DFT results

| Compound | Space group | Method | Remark | Result |
|---|---|---|---|---|
| NaAsS2 | P21/c | HSE06+SOC | - | undoped Seebeck coefficient at 900 K -821 uV/K |
| Nb2FePtSn2 | I-42d | HSE06+SOC | - | undoped Seebeck coefficient at 600 K -524 uV/K; undoped Seebeck coefficient at 900 K -289 uV/K |
| InBiBa2Se5 | Cmc21, No. 36 | r2SCAN+SOC | - | intrinsic Saa(600 K) -589 uV/K; intrinsic b-axis thermopower at 600 K -442 uV/K; intrinsic c-axis thermopower at 600 K 373 uV/K |
| molybdenum sulfide selenide | P-3m1, No. 164 | HSE06+SOC | - | intrinsic Saa(600 K) -118 uV/K; intrinsic c-axis thermopower at 600 K -773 uV/K |
| Ga2Hf | I41/amd, No. 141 | HSE06+SOC | - | intrinsic Saa(300 K) 4 uV/K; intrinsic c-axis thermopower at 900 K 1 uV/K |
| GaGeSe | R-3m | r2SCAN+SOC | The undoped crystal's own electrons and holes change the coefficient by 10 μV/K or more up to 10¹⁸ per cm³ at 900 K, and the second set's often at heavier doping and lower temperature too. Those values hang on the gap, and on giving electrons and holes the same relaxation time. r2SCAN usually makes a gap too narrow. HSE06 gives these bands a gap of 0.98 eV | intrinsic Saa(300 K) -740 uV/K |
| TiGaSbO6 | P42nm, No. 102 | r2SCAN+SOC | - | intrinsic Saa(900 K) 320 uV/K; intrinsic c-axis thermopower at 900 K -705 uV/K |
| AlInZn3O6 | R3m, No. 160 | r2SCAN+SOC | - | undoped Seebeck coefficient at 900 K -855 uV/K |
| CdCa2P2 | Cmc21, No. 36 | HSE06+SOC | - | undoped Seebeck coefficient at 900 K -261 uV/K |
| Ba5P2O2 | Ima2, No. 46 | HSE06+SOC | - | intrinsic Saa(900 K) -739 uV/K; intrinsic b-axis thermopower at 900 K -857 uV/K; intrinsic c-axis thermopower at 900 K -643 uV/K |
| Ge3Te2Se | Pmmn, No. 59 | HSE06+SOC | - | undoped Seebeck coefficient at 600 K 128 uV/K |
| ordered GeTe0.8Se0.2 | C2/m, No. 12 | HSE06+SOC | - | undoped Seebeck coefficient at 900 K 88 uV/K |
| Sb4Se3 | R-3m | r2SCAN+SOC | The undoped crystal's own electrons and holes change the coefficient by 10 μV/K or more up to 10²⁰ per cm³ at 300 K, up to 10²⁰ at 600 K and up to 10²⁰ at 900 K, and the second set's often at heavier doping and lower temperature too. Those values, of which some even have their sign reversed, hang on the overlap, and on giving electrons and holes the same relaxation time. r2SCAN can close a real gap. HSE06 gives these bands no gap | undoped Seebeck coefficient at 900 K -7 uV/K |
| Ti2Sr3O5F4 | I4/mmm, No. 139 | r2SCAN+SOC | - | intrinsic Saa(900 K) -198 uV/K |
| Sn3SrSe4 | Pm, No. 6 | HSE06+SOC | - | intrinsic thermopower along the second most conductive direction at 900 K -5 uV/K |
| ZrBaN2 | P4/nmm, No. 129 | r2SCAN+SOC | - | undoped Seebeck coefficient at 600 K -480 uV/K |
| SnGe4Te4Se | R3m | r2SCAN+SOC | The undoped crystal's own electrons and holes change the coefficient by 10 μV/K or more up to 10¹⁸ per cm³ at 600 K and up to 10¹⁹ at 900 K, and the second set's often at heavier doping and lower temperature too. Those values hang on the gap, and on giving electrons and holes the same relaxation time. r2SCAN usually makes a gap too narrow. HSE06 gives these bands a gap of 0.61 eV | intrinsic c-axis thermopower at 300 K -402 uV/K; intrinsic c-axis thermopower at 600 K -190 uV/K; intrinsic c-axis thermopower at 900 K -105 uV/K |
| half-Heusler SnCoTa | F-43m, No. 216 | HSE06+SOC | - | undoped Seebeck coefficient at 900 K -214 uV/K |
| InBiBa2S5 | Cmc21, No. 36 | HSE06+SOC | - | intrinsic Saa(900 K) -499 uV/K; intrinsic b-axis thermopower at 900 K -31 uV/K; intrinsic c-axis thermopower at 900 K 1023 uV/K |
| TiGeO4 | Cmmm, No. 65 | r2SCAN+SOC | - | intrinsic b-axis thermopower at 900 K 101 uV/K |
| ScCuSrTe2S | Cmcm, No. 63 | HSE06+SOC | - | undoped Seebeck coefficient at 600 K 4 uV/K; undoped Seebeck coefficient at 900 K -3 uV/K |
| CoPSe | Pbca | r2SCAN+SOC | The undoped crystal's own electrons and holes change the coefficient by 10 μV/K or more up to 10¹⁹ per cm³ at 900 K, and the second set's often at heavier doping and lower temperature too. Those values hang on the gap, and on giving electrons and holes the same relaxation time. r2SCAN usually makes a gap too narrow | intrinsic Saa(900 K) -65 uV/K; intrinsic c-axis thermopower at 600 K 7 uV/K |
| BaLaCuTeS2 | Cmcm | r2SCAN+SOC | The undoped crystal's own electrons and holes change the coefficient by 10 μV/K or more up to 10¹⁸ per cm³ at 900 K, and the second set's often at heavier doping and lower temperature too. Those values hang on the gap, and on giving electrons and holes the same relaxation time. r2SCAN usually makes a gap too narrow. HSE06 gives these bands a gap of 1.60 eV | intrinsic Saa(900 K) 24 uV/K |
| ordered W0.875Mo0.125Se2 | P-6m2, No. 187 | HSE06+SOC | - | undoped Seebeck coefficient at 600 K -41 uV/K; undoped Seebeck coefficient at 900 K -46 uV/K |